| crystal | space group | theory | magnetic moment [μB per atom] | expt. |
|---|---|---|---|---|
| NiPtF6 | P312 | TPSS | 0.25 | NiPtF6 (LiSbF6 type, R-3): saturation moment per atom = 0.136 μB (4.2 K, magnetization vs 1/H) |
| Hf2TaVS8 | P3m1 | r2SCAN+rVV10 | 0.09 | - |